Ca2PbNpO6 in R3 by r²SCAN+U -> nearest neighbours (Np–O) 2.08 Å, nearest neighbours (Ca–O) 2.31 Å, nearest neighbours (Pb–O) 2.41 Å
CdGe2O7Ra2 in P-421m, No. 113 by r2SCAN -> nearest neighbours (Ge–O) 1.72 Å, nearest neighbours (Cd–O) 2.18 Å, nearest neighbours (Ra–O) 2.80 Å
TaNb in Cmmm by r2SCAN -> nearest neighbours (Ta–Nb) 2.86 Å
NTi in R3m, No. 160 by r2SCAN -> nearest neighbours (Ti–N) 2.05 Å